Simulation summary

wolfram [#223], one bromine atom captured by a single vacancy, energetically most favorable W site, Br adjacent to 10 W | r2SCAN | shortest Br-W distance: 2.53 Å | distance of Br from the nearest ideal W site (a vacated one): 0.53 Å